Simulation summary

r²SCAN+rVV10 gives ScAc3Rb4S8 (R-3m, rhombohedral) an E_hull of 49 meV atom⁻¹, a cohesive energy Ec of 4.82 eV per atom, a calculated density of 4.52 g/cc and a formation enthalpy with spin-orbit coupling of -2.094 eV per atom.

r²SCAN gives In2ZnCu4Ti (P4/mmm, tetragonal) a DOS at EF of 0.30 per eV per atom.

r²SCAN predicts that CoFeNb (Imma, orthorhombic) has an elastic modulus c44 of 108 GPa, an elastic modulus c55 of 94.4 GPa and an elastic modulus c66 of 76.2 GPa.

r²SCAN gives AgBaO2 (P4/mmm, tetragonal) a volume-normalized absorption cross section of a small nanosphere in water (400–700 nm) of 26 μm²/μm³ and a volume-normalized absorption cross section of a small nanosphere in water (700–1350 nm) of 15 μm²/μm³.

r²SCAN+rVV10 predicts that MoO3 (Pc, monoclinic) has a c-axis hole effective mass of 1.5 m_0 and a hole effective mass along the b axis of 2.4 m_0.

r²SCAN gives KLiZn2O3 (P42/mnm) an E_hull of 0.0 meV atom⁻¹, a cohesive energy Ec of 3.68 eV per atom and a calculated density of 4.28 g/cc.

r²SCAN predicts that Al6Cu3Sr2 (P-62m, hexagonal) has a wavelength of the dip in reflectivity of 430 nm and a reflectivity at the dip wavelength of 53 %.

r²SCAN+rVV10 gives PuAgSe2 (P-421m, tetragonal) a density of states effective mass for electrons of 5.0 m_0, an effective conduction band density of states (300 K) of 2.8e+20 per cm³, an energy separation to the next conduction band of the same spin of 0.00 eV, an absolute energy difference between the majority- and minority-spin conduction band edges of 0.60 eV, a hole eff. mass of 1.3 m_0 and a density of states effective mass of holes of 2.2 m_0.

HSE predicts that NpGd3O4Br4 (Amm2, orthorhombic) has a calculated band-gap energy of 3.2 eV.

r²SCAN gives Ag7BaF12 (Im-3, cubic) a net magnetization of 0.1 μB/atom.

r²SCAN+U predicts that PbVP2O8 (C2/m, monoclinic) has a calculated band-gap energy of 1.4 eV.

r²SCAN+rVV10 gives PuCl6 (R-3, rhombohedral) an absolute value of the spin moment μS at the Pu site (SOC included) of 2.56 μB and a net spin moment μS from a spin-orbit calculation of 1.89 μB per formula unit.

r²SCAN gives PdLi2K3F9 (P-3m1, trigonal) an E_hull of 19 meV atom⁻¹, a cohesive energy Ec of 3.80 eV per atom and a calculated density of 3.37 g/cc.

r²SCAN gives Rh5Nb4Ti (P4/mmm, tetragonal) a mean net atomic charge of Ti from Bader analysis of 1.46 e, a mean net atomic charge of Nb from Bader analysis of 1.03 e and a mean net atomic charge of Rh from Bader analysis of -1.12 e.

r²SCAN predicts that Pt4Tm3 (R-3, rhombohedral) has an intensity reflection coefficient at 450 nm of 49 %, an intensity reflection coefficient at 550 nm of 56 %, an intensity reflection coefficient at 633 nm of 55 % and an intensity reflection coefficient at 650 nm of 56 %.

r²SCAN gives PtMo2C (P-3m1, trigonal) a volume-normalized absorption cross section of a small nanosphere in water (400–700 nm) of 12 μm²/μm³ and a volume-normalized absorption cross section of a small nanosphere in water (700–1350 nm) of 3.5 μm²/μm³.

r²SCAN+rVV10 gives Rb3Ce3MgSe8 (R-3m) a mean net atomic charge of Rb from Bader analysis of 0.80 e, a mean net atomic charge of Ce from Bader analysis of 1.87 e, a mean net atomic charge of Mg from Bader analysis of 1.69 e and a mean net atomic charge of Se from Bader analysis of -1.21 e.

r²SCAN predicts that In3TiHf2 (Cmmm, orthorhombic) has a calculated band gap including spin-orbit coupling of 0.00 eV.

r²SCAN+rVV10 shifted to the HSE06 gap predicts that AlPo (P63/mmc, hexagonal) has a n(E ⊥ c) at 589 nm of 3.63 and a refractive index along the c axis at 589 nm of 3.23.

r²SCAN gives CaLaRh4Ge4 (P4/mmm) a plasma frequency of 3.80 eV, a root-mean-square Fermi velocity of 4.73 ×10⁵ m/s, an interconnect figure of merit ρλ of 17.5 ×10⁻¹⁶ Ω m², a minimum plasma energy ħω_p of 3.28 eV, a largest principal plasma frequency of 4.68 eV and a resistivity–mean free path product along the best axis of 12.6 ×10⁻¹⁶ Ω m².

r²SCAN gives Pt2AuGe4 (C2/m) a NN Pt–Ge separation of 2.50 Å and a NN Au–Ge separation of 2.62 Å.

r²SCAN predicts that Rh4FeTi5 (P4/mmm, tetragonal) has an intensity reflection coefficient at 450 nm of 49 %, an intensity reflection coefficient at 550 nm of 47 %, an intensity reflection coefficient at 633 nm of 52 % and an intensity reflection coefficient at 650 nm of 53 %.

r²SCAN+rVV10 predicts that C11H11Cl4N3OPd (P-1) has an E_form of -0.3 eV per atom.

r²SCAN predicts that RuCaSr2O6 (P21/c, monoclinic) has a DOS at EF of 0.47 per eV per atom.